Computed values

r²SCAN+rVV10 run on La2AlSb4 (P-4m2), (111) surface, ending in Al over La and, on the other side, ending in La over Sb finished: mean surface energy = 0.83 J/m², mean tensile surface stress averaged over directions = 0.7 N/m
r²SCAN run on Ruddlesden–Popper V3Sr4O10(101) surface, top layer O, then Sr, O, Sr and O and, on the other side, top layer Sr, then O, Sr and O finished: mean surface energy = 1.27 J/m², mean tensile surface stress averaged over directions = 1.2 N/m
r²SCAN run on K2Cs(10-11) surface (P6_3/mmc), top layer Cs, then K and, on the other side, top layer Cs, then 2 K finished: mean surface energy = 0.11 J/m², mean tensile surface stress averaged over directions = 0.0 N/m
r²SCAN run on Al2Nb3C(111) surface (P4_132), top layer Al, then Nb3C and, on the other side, top layer 3 Al, then 3 Nb finished: mean surface energy = 2.49 J/m², mean tensile surface stress averaged over directions = 1.5 N/m
r²SCAN run on Zn5Y(10-11) surface (P6/mmm), top layer YZn2, then Zn and, on the other side, top layer Zn, then Zn and Zn finished: mean surface energy = 1.36 J/m², mean tensile surface stress averaged over directions = 1.5 N/m
r²SCAN run on Nb2S3(10-2) surface (P2_1/m), top layer S, then Nb (out of NbS) and S and, on the other side, top layer S (out of NbS), then Nb, S, Nb, NbS and S finished: mean surface energy = 0.70 J/m², mean tensile surface stress averaged over directions = 0.4 N/m
r²SCAN run on Rh7Mg4P6(110) surface (Im-3m), top layer a half-occupied layer of Rh, then 2 P and, on the other side, top layer a half-occupied layer of Rh, then Mg2RhP2 finished: mean surface energy = 1.66 J/m², mean tensile surface stress averaged over directions = 1.3 N/m
r²SCAN run on Cu2LaGe2(001) surface (I4/mmm), top layer La, then Ge and, on the other side, top layer Ge, then 2 Cu finished: mean surface energy = 1.48 J/m², mean tensile surface stress averaged over directions = 0.0 N/m